DFT results

DFT (PBEsol) run on NaAgSe (space group Cmme) finished: mean atomic volume = 26.7 Å3/atom
DFT-LDA run on In9SnBi2 (space group P4/mmm) (remark: doubtful: it includes the strain energy of another functional's geometry) finished: formation energy from the elements = 0.03 eV/atom
WC run on ZrPt6Ag (space group P4/mmm) finished: average DOS within approximately ±0.2 eV of the Fermi level = 0.868 states/eV per atom
DFT-LDA run on Mn4CuTe8 (space group F-43m) (remark: doubtful: it includes the strain energy of another functional's geometry) finished: formation energy from the elements = 0.02 eV/atom